formula; symmetry; system; functional; remark; impurity–vacancy binding energy (positive if attractive) [eV]
Ni2Si; Pnma, orthorhombic; vacancy-assisted osmium migration, Ni-substitutional, in a pair with V_Ni, axes chosen so that c > a > b; r2SCAN; not checked against measurements; 0.18
ZrC; Fm-3m, cubic; vacancy-assisted iridium migration, occupying the Zr lattice site, associated with a missing Zr atom; optB86b-vdW on r2SCAN geometries; not checked against measurements; 2.26
Ni3Si; Pm-3m, cubic; vacancy-assisted hafnium migration, initial configuration Hf on Ni site plus V(Ni), ground-state pair has Hf shifted to the Si site; r2SCAN; "not checked against measurements; the host rearranges differently round the pair and the lone vacancy"; 0.61
NbB2; P6/mmm; Ni migration by the vacancy mechanism, on Nb's site, paired with a vacancy of Nb; RPBE on r2SCAN geometries; not checked against measurements; -0.05
MoC; P-6m2, hexagonal; vacancy-assisted germanium migration, occupying the Mo lattice site, associated with a missing Mo atom; PBEsol on r2SCAN geometries; "not checked against measurements; a lower resting form in this method isn't counted"; 0.50
MoP; P-6m2; Pt migration by the vacancy mechanism, on Mo's site, paired with a vacancy of Mo; PBEsol on r2SCAN geometries; "not checked against measurements; a structure wasn't relaxed in its final electronic state"; 0.24
IrO2; P4_2/mnm, tetragonal; vacancy-assisted potassium migration, occupying the Ir lattice site, associated with a missing Ir atom; r2SCAN; "not checked against measurements; a structure wasn't relaxed in its final electronic state; the host rearranges differently round the pair and the lone vacancy"; 0.79
IrSi; Pnma, orthorhombic; vacancy-assisted copper migration, Ir-substitutional, in a pair with V_Ir, axes chosen so that c > a > b; optB86b-vdW on r2SCAN geometries; not checked against measurements; 0.03
Re; P6_3/mmc, hexagonal; vacancy-assisted lanthanum migration, occupying the Re lattice site, associated with a missing Re atom; RPBE on r2SCAN geometries; "not checked against measurements; may not be converged with the cell's size"; 1.90
Ni2Al3; P-3m1, trigonal; vacancy-assisted potassium migration, occupying the Ni lattice site, associated with a missing Ni atom; PBEsol on r2SCAN geometries; "not checked against measurements; the host rearranges differently round the pair and the lone vacancy; in the lowest pair an atom of Al has filled the Ni vacancy and left its own site empty"; 2.54
AuAl2; Fm-3m, cubic; vacancy-assisted lanthanum migration, occupying the Al lattice site, associated with a missing Al atom; RPBE on r2SCAN geometries; not checked against measurements; 1.66
TaN; P-6m2, hexagonal; vacancy-assisted hafnium migration, occupying the Ta lattice site, associated with a missing Ta atom; PBEsol on r2SCAN geometries; not checked against measurements; 0.28
Ti2N; P42/mnm; V migration by the vacancy mechanism, on Ti's site, paired with a vacancy of Ti; optB86b-vdW on r2SCAN geometries; not checked against measurements; 0.13
TiB2; P6/mmm, hexagonal; vacancy-assisted tin migration, occupying the Ti lattice site, associated with a missing Ti atom; RPBE on r2SCAN geometries; "not checked against measurements; may not be converged with the cell's size"; 0.56
HfC; Fm-3m; La migration by the vacancy mechanism, on Hf's site, paired with a vacancy of Hf; PBEsol on r2SCAN geometries; not checked against measurements; 2.90
ScAl; Pm-3m, cubic; vacancy-assisted germanium migration, initial configuration Ge on Sc site plus V(Sc), ground-state pair has Ge shifted to the Al site; optB86b-vdW on r2SCAN geometries; "not checked against measurements; the host rearranges differently round the pair and the lone vacancy"; 0.55
RuTi; Pm-3m; Au migration by the vacancy mechanism, on Ru's site, paired with a vacancy of Ru; PBEsol on r2SCAN geometries; not checked against measurements; 0.24
PtAl2; Fm-3m, cubic; vacancy-assisted cobalt migration, occupying the Al lattice site, associated with a missing Al atom; PBEsol on r2SCAN geometries; not checked against measurements; 0.35
RhAl; Pm-3m; Ga migration by the vacancy mechanism, on Rh's site, paired with a vacancy of Rh; PBEsol on r2SCAN geometries; not checked against measurements; 0.19
NiAl; Pm-3m, cubic; vacancy-assisted ruthenium migration, initial configuration Ru on Al site plus V(Al), ground-state pair has Ru shifted to the Ni site; r2SCAN; "not checked against measurements; a lower, disordered structure isn't counted"; 0.50
MoN; Pnma, orthorhombic; vacancy-assisted chromium migration, on the Mo site, paired with a V_Mo, axes b < c < a; PBEsol on r2SCAN geometries; "not checked against measurements; the perfect host can distort, which makes this less sure"; -0.05
TiAl3; I4/mmm, tetragonal; vacancy-assisted yttrium migration, occupying the Al lattice site, associated with a missing Al atom; r2SCAN; not checked against measurements; 0.54
Ru2Al3; I4/mmm, tetragonal; vacancy-assisted indium migration, occupying the Al lattice site, associated with a missing Al atom; r2SCAN; not checked against measurements; 0.26
OsAl; Pm-3m, cubic; vacancy-assisted calcium migration, occupying the Os lattice site, associated with a missing Os atom; RPBE on r2SCAN geometries; not checked against measurements; 0.40